DFT results

Within r2SCAN, Zr6Co2Zn [Immm] is found to have a ΔE<sub>f</sub> of -0.14 eV atom⁻¹. Within r2SCAN, Ba2PdAl3 [P63/mmc] is found to have a ΔE<sub>f</sub> of -0.41 eV atom⁻¹. orthorhombic MnPt<sub>8</sub> [Immm, no. 71] was studied in r2SCAN, where its ΔE<sub>f</sub> equals -0.22 eV atom⁻¹. Within r2SCAN, orthorhombic CaAgAuGa<sub>2</sub> [Imm2, no. 44] is found to have a ΔE<sub>f</sub> of -0.45 eV atom⁻¹. orthorhombic MgAuZn<sub>4</sub> [Cmcm, no. 63] was studied in r2SCAN, where its ΔE<sub>f</sub> equals -0.14 eV atom⁻¹. rhombohedral Ba<sub>2</sub>PtCuZn<sub>6</sub> [R-3m, no. 166] was studied in r2SCAN, where its ΔE<sub>f</sub> equals -0.35 eV atom⁻¹. tetragonal Nb<sub>4</sub>MnRh<sub>5</sub> [P4/mmm, no. 123] was studied in r2SCAN, where its ΔE<sub>f</sub> equals -0.45 eV atom⁻¹. orthorhombic Rb<sub>3</sub>Ca<sub>2</sub>H<sub>4</sub>F<sub>3</sub> [Immm, no. 71] was studied in r2SCAN, where its ΔE<sub>f</sub> equals -1.80 eV atom⁻¹. Cr2Mn21C6 [P1] was studied in r2SCAN, where its ΔE<sub>f</sub> equals 0.02 eV atom⁻¹. tetragonal BaS<sub>2</sub> [I4/mcm, no. 140] was studied in r2SCAN+rVV10, where its ΔE<sub>f</sub> equals -1.67 eV atom⁻¹. Within r2SCAN+rVV10, trigonal Fr<sub>3</sub>Sn<sub>2</sub>Br<sub>9</sub> [P-3m1, no. 164] is found to have a ΔE<sub>f</sub> of -1.39 eV atom⁻¹. SrAu4Si [Cmcm] was studied in r2SCAN, where its ΔE<sub>f</sub> equals -0.44 eV atom⁻¹. Within r2SCAN, Cr1 Ga2 Hf1 [Pnma, orthorhombic] is found to have a ΔE<sub>f</sub> of -0.36 eV atom⁻¹. Within r2SCAN+U, tetragonal CoZrSbO<sub>6</sub> [P4<sub>2</sub>nm, no. 102] is found to have a ΔE<sub>f</sub> of -2.19 eV atom⁻¹. Within r2SCAN+rVV10, vacancy-ordered double perovskite Rb2TiCl6 [Fm-3m] is found to have a ΔE<sub>f</sub> of -2.19 eV atom⁻¹. As measured, Rb2TiCl6 (Fm-3m) has a formation enthalpy of -1767 kJ/mol. Within r2SCAN+rVV10, trigonal Cs<sub>3</sub>CaHg<sub>2</sub>Br<sub>9</sub> [P-3m1, no. 164] is found to have a ΔE<sub>f</sub> of -1.52 eV atom⁻¹. Ti4WC4N [R-3m] was studied in r2SCAN, where its ΔE<sub>f</sub> equals -1.00 eV atom⁻¹. triclinic Yb<sub>2</sub>CuPo<sub>2</sub>O<sub>6</sub>(SO<sub>4</sub>)<sub>2</sub> [P-1, no. 2] was studied in r2SCAN+U, where its ΔE<sub>f</sub> equals -1.94 eV atom⁻¹. Within r2SCAN, tetragonal ScMgNi<sub>2</sub> [P4/mmm, no. 123] is found to have a ΔE<sub>f</sub> of -0.29 eV atom⁻¹. Within r2SCAN, orthorhombic Cr<sub>5</sub>Rh<sub>6</sub>Sn [Immm, no. 71] is found to have a ΔE<sub>f</sub> of -0.21 eV atom⁻¹. Within r2SCAN, VCr2Rh9 [P4/mmm] is found to have a ΔE<sub>f</sub> of -0.23 eV atom⁻¹. NaAsTe2 [C2] was studied in r2SCAN+rVV10, where its ΔE<sub>f</sub> equals -0.42 eV atom⁻¹. Within r2SCAN, Ag2ZnAl [P2/m] is found to have a ΔE<sub>f</sub> of -0.01 eV atom⁻¹. C22H24N6O12Zn2 [P-1] was studied in r2SCAN+rVV10, where its ΔE<sub>f</sub> equals -0.47 eV atom⁻¹. Zr3Zn [Pm-3n] was studied in r2SCAN, where its ΔE<sub>f</sub> equals -0.12 eV atom⁻¹. Within r2SCAN+U, Ce1 Mn1 O8 P2 [P-3m1, trigonal] is found to have a ΔE<sub>f</sub> of -2.76 eV atom⁻¹. orthorhombic Pt<sub>3</sub>Cu<sub>2</sub>Ga [Cmmm, no. 65] was studied in r2SCAN, where its ΔE<sub>f</sub> equals -0.41 eV atom⁻¹. Within r2SCAN+rVV10, rhombohedral Ca<sub>4</sub>AuBi<sub>2</sub> [R-3m, no. 166] is found to have a ΔE<sub>f</sub> of -0.89 eV atom⁻¹. Within r2SCAN, tetragonal La<sub>2</sub>MgAg<sub>3</sub>Sn<sub>4</sub> [P-4m2, no. 115] is found to have a ΔE<sub>f</sub> of -0.49 eV atom⁻¹. Within r2SCAN, hexagonal Re<sub>7</sub>B<sub>3</sub> [P6<sub>3</sub>mc, no. 186] is found to have a ΔE<sub>f</sub> of -0.24 eV atom⁻¹. TlCo2PaO6 [Cmcm] was studied in r2SCAN+U, where its ΔE<sub>f</sub> equals -1.97 eV atom⁻¹. Within r2SCAN, hexagonal Y<sub>3</sub>Rh<sub>2</sub>IrIn<sub>3</sub> [P-62m, no. 189] is found to have a ΔE<sub>f</sub> of -0.81 eV atom⁻¹.